Calculated properties

At the HSE06+D3(BJ) level, In2Ga2TeSe5 in Cm shows a computed band gap of 1.5 eV.
At the DFT-LDA level, Ni2In2Sb in P-3m1 (remark: doubtful: it includes the strain energy of another functional's geometry) shows a formation energy of -0.1 eV per atom.
According to DFT (r2SCAN), Sc2SnTe4 in Cmmm, #65 (remark: without LO-TO splitting) has a highest zone-center phonon of 214 cm⁻¹.
At the hybrid DFT (HSE06) level, PtCuAl in P-3m1, #164 shows a lowest optical phonon at the zone centre (negative if imaginary) of 71.28 cm⁻¹.
At the DFT-LDA level, Ti2V2CN in Imm2, #44 shows a volume of 12 Å³ per atom.
At the PET-OMat-S (machine-learned potential) level, Pb3Si11 in I-4m2, #119 shows a volume of 24 Å³ per atom.
At the DFT (r2SCAN) level, Rb2YBiTe4 in P2/m, #10 shows a mean distance from the Rb site to its 6 nearest neighbours of 3.664 Å.
According to DFT (r2SCAN), SiSSe in I2_12_12_1, #24 has a computed band gap of 2.9 eV.